Simulation summary

ωB97X-D3(BJ) gives gaseous Ir(PH3)⁻ (triplet, anion of: (phosphine)iridium) (remark: a ground state's spin is unsure) a Hirshfeld charge on the Ir atom of -0.80 e, a Hirshfeld charge on the phosphine ligand of -0.20 e, a Hirshfeld spin population on the Ir atom of 1.91 and a Hirshfeld spin population on the phosphine ligand of 0.09.
ωB97X-D3(BJ) gives gaseous IrCp(C2H4)⁺ (doublet, cation of: (cyclopentadienyl)(ethylene)iridium) a Hirshfeld charge on the Ir atom of 0.36 e, a Hirshfeld charge on the cyclopentadienyl ligand of 0.48 e, a Hirshfeld charge on the ethylene ligand of 0.16 e, a Hirshfeld spin population on the Ir atom of 0.55, a Hirshfeld spin population on the cyclopentadienyl ligand of 0.26 and a Hirshfeld spin population on the ethylene ligand of 0.19.
ωB97X-D3(BJ) predicts that gaseous Ir(NMe2) (name: (dimethylamido)iridium) has a Hirshfeld charge on the Ir atom of 0.00 e, a Hirshfeld charge on the dimethylamido ligand of 0.00 e, a Hirshfeld spin population on the Ir atom of 1.65 and a Hirshfeld spin population on the dimethylamido ligand of 0.35.
ωB97X-D3(BJ) gives gaseous IrI4⁻ (triplet, anion of: iridium tetraiodide) (remark: a ground state's spin is unsure) a Hirshfeld charge on the Ir atom of 0.02 e, a Hirshfeld charge on each I atom of -0.26 e, a Hirshfeld spin population on the Ir atom of 1.39 and a Hirshfeld spin population on each I atom of 0.15.
ωB97X-D3(BJ) gives gaseous Ir(C2H4)2⁻ (singlet, anion of: bis(ethylene)iridium) a Hirshfeld charge on the Ir atom of -0.14 e and a Hirshfeld charge on each ethylene ligand of -0.43 e.
ωB97X-D3(BJ) predicts that gaseous IrCl3 (name: iridium trichloride) has a Hirshfeld charge on the Ir atom of 0.28 e, a least positive Hirshfeld charge on one Cl atom of -0.10 e, a most positive Hirshfeld charge on one Cl atom of -0.08 e, a Hirshfeld spin population on the Ir atom of 1.36, a lowest Hirshfeld spin population on one Cl atom of 0.13 and a highest Hirshfeld spin population on one Cl atom of 0.26.
ωB97X-D3(BJ) gives gaseous Ir(CO)3(NO)⁻ (doublet, anion of: tricarbonyl(nitrosyl)iridium) a Hirshfeld charge on the Ir atom of -0.10 e, a Hirshfeld charge on each carbonyl ligand of -0.21 e, a Hirshfeld charge on the nitrosyl ligand of -0.28 e, a Hirshfeld spin population on the Ir atom of -0.05, a lowest Hirshfeld spin population on one carbonyl ligand of -0.02 and a highest Hirshfeld spin population on one carbonyl ligand of 0.06.
ωB97X-D3(BJ) gives gaseous IrCp(SMe2) (name: (cyclopentadienyl)(dimethyl sulfide)iridium) (remark: a ground state's spin is unsure) a Hirshfeld charge on the Ir atom of -0.12 e, a Hirshfeld charge on the cyclopentadienyl ligand of -0.04 e and a Hirshfeld charge on the dimethyl sulfide ligand of 0.16 e.